According to RPBE, O diffusion along the Σ13 (431)[-111] symmetric tilt grain boundary in bcc Mo (remark: the same calculation in r2SCAN missed its lab check) has an O interstitial migration barrier along [1̄11] of 0.72 eV and an O interstitial migration barrier along [25̄7] of 1.26 eV. According to RPBE+D4, migration of O atoms through the bulk rhodium lattice (remark: the same calculation in r2SCAN missed its lab check) has a migration barrier of the interstitial O of 1.44 eV. According to RPBE, O diffusion along the coincidence interface of Rh(111) with O-terminated α-quartz SiO2(0001) (matched at 13:4 surface cells, rotated by 13.9°, SiO2 strained by -1.5% and -1.5%) (remark: the same calculation in r2SCAN missed its lab check; an idealized interface) has an O interstitial migration barrier along [1̄01] of 1.82 eV and an O interstitial migration barrier along [12̄1] of 1.82 eV. According to r2SCAN meta-GGA, GB diffusion of O in the Σ5 (310)[001] symmetric tilt GB of fcc Cu (remark: this method missed its lab check) has an O interstitial migration barrier along [001] of 0.36 eV and an O interstitial migration barrier along [13̄0] of 0.77 eV. According to DFT (PBEsol), O diffusion along the Σ13 (31-40)[0001] symmetric tilt grain boundary in hcp Ru (remark: the same calculation in r2SCAN missed its lab check) has an O interstitial migration barrier along [0001] of 0.95 eV and an O interstitial migration barrier along [57̄20] of 1.79 eV. At the r2SCAN meta-GGA level, O diffusion along the coherent interface of Rh(111) with Ru(0001) (domain matching at 1:1 surface unit cells, 0° twist, Ru carrying strains of -0.6% and -0.6%) (remark: this method missed its lab check; an idealized interface) shows an O interstitial migration barrier along [1̄01] of 1.54 eV and an O interstitial migration barrier along [12̄1] of 1.54 eV. According to r2SCAN meta-GGA, lattice diffusion of O in fcc Al (remark: this method missed its lab check) has a migration barrier of the interstitial O of 1.24 eV.